Calculated properties

crystal & system & theory & remark & thermodynamic charge transition level ε(0/-1) referenced to the In0.5Ga0.5As valence band maximum [eV] \\
\hline
interstitial H near the interface of Al2O3 on cation-terminated In0.5Ga0.5As(001) & 0.6 Å into the amorphous Al2O3 from interface 1, the upper cation-terminated (001) face of In0.5Ga0.5As against Al2O3, bonded to 1 O at charge +1, bonded to 1 O at charge -1 & TASK & one site in one model; one charge is only metastable; includes a wider rearrangement of the stack; the H stays a proton, with its electrons on the stack's own atoms; not converged with the cell's size; the same calculation in HSE06 missed its lab check & 0.84 \\